Simulation summary

amorphous indium zinc oxide with an atomic In:Zn ratio of 1:2, O atom (neighbours Zn at 2.08 Å (which has 5 O), Zn at 2.09 Å (4 O), In at 2.12 Å (5 O), In at 2.12 Å (6 O); 2.42 Å from the defect) at interstitial H (charge 0; as H on metal; nearest metals Zn at 1.8 Å, Zn at 1.8 Å, Zn at 1.9 Å, Zn at 2.8 Å and In at 3.2 Å) by LAK on r2SCAN geometries (remark: a learned potential made the glass; this form is never the stable one in HSE06) -> isotropic ¹⁷O hyperfine coupling -32.6 MHz, principal ¹⁷O hyperfine value (smallest in size) -19.1 MHz, principal ¹⁷O hyperfine value (middle in size) -19.3 MHz, principal ¹⁷O hyperfine value (largest in size) -59.5 MHz
a-In–Ga–Zn–O with cation ratio In:Ga:Zn = 2:1:2, O atom (neighbours Ga at 1.88 Å (which has 3 O), In at 2.17 Å (5 O), In at 2.18 Å (6 O), Zn at 2.44 Å (6 O); 3.19 Å from the defect) at an O vacancy holding one H (charge 0; as H on metal; the missing O was bonded to 3 In and 1 Ga; nearest metals Ga at 1.8 Å, In at 2.4 Å, In at 2.5 Å, In at 2.6 Å and Ga at 3.4 Å) by HSE06 on r2SCAN geometries (remark: not checked against measurements; a learned potential made the glass; it may ionize in a larger cell; this form is never the stable one in HSE06) -> isotropic ¹⁷O hyperfine coupling -52.7 MHz, principal ¹⁷O hyperfine value (smallest in size) -41.3 MHz, principal ¹⁷O hyperfine value (middle in size) -42.0 MHz, principal ¹⁷O hyperfine value (largest in size) -74.8 MHz
Ga2O3 in the amorphous phase, O atom (neighbours Ga at 1.84 Å (which has 4 O), Ga at 1.86 Å (3 O), Ga at 2.13 Å (5 O); 3.26 Å from the defect) at an O vacancy (charge +1; the missing O was bonded to 2 Ga; nearest metals Ga at 1.8 Å, Ga at 1.9 Å, Ga at 2.6 Å, Ga at 3.6 Å and Ga at 3.6 Å) by LAK on r2SCAN geometries (remark: not checked against measurements; a learned potential made the glass; the structure isn't a minimum in HSE06; this form is never the stable one in HSE06) -> isotropic ¹⁷O hyperfine coupling -19.0 MHz, principal ¹⁷O hyperfine value (smallest in size) -11.2 MHz, principal ¹⁷O hyperfine value (middle in size) -11.4 MHz, principal ¹⁷O hyperfine value (largest in size) -34.5 MHz
amorphous gallium zinc oxide with an atomic Ga:Zn ratio of 2:1, O atom (neighbours Ga at 1.82 Å (which has 4 O), Ga at 1.86 Å (3 O), Zn at 2.00 Å (4 O); 2.72 Å from the defect) at an O vacancy (charge +1; the missing O was bonded to 2 Ga and 1 Zn; nearest metals Ga at 1.9 Å, Zn at 2.3 Å, Ga at 2.4 Å, Ga at 2.9 Å and Ga at 3.3 Å) by r2SCAN (remark: not checked against measurements; a learned potential made the glass; this form is never the stable one in HSE06) -> isotropic ¹⁷O hyperfine coupling -75.0 MHz, principal ¹⁷O hyperfine value (smallest in size) -62.0 MHz, principal ¹⁷O hyperfine value (middle in size) -62.0 MHz, principal ¹⁷O hyperfine value (largest in size) -101 MHz